First-principles data

When the initial uptake of Mo(CO)6 after the inhibitor pyridine (100 Pa; a full layer wherever it stays) on bare Mo(110) surface versus an amorphous Si3N4 surface with 4.3 NH2 per nm² and 4.3 NH per nm² (precursor at 10 Pa) is calculated with transition-state theory on rev-vdW-DF2//r2SCAN+rVV10 (no better than guessing on published processes) (remark: this method missed its lab check on sticking probabilities; first steps on ideal surfaces, not a film's selectivity; one patch of a glass that a learned potential made; the slab has a lower form; this approach missed its lab check on selectivity; uptake on Mo(110) is rough), the log10 of the uptake rate ratio of Mo(110) to Si3N4 at 150 °C is -30.3, the log10 of the uptake rate ratio of Mo(110) to Si3N4 at 250 °C is -25.1 and the log10 of the uptake rate ratio of Mo(110) to Si3N4 at 350 °C is -21.6.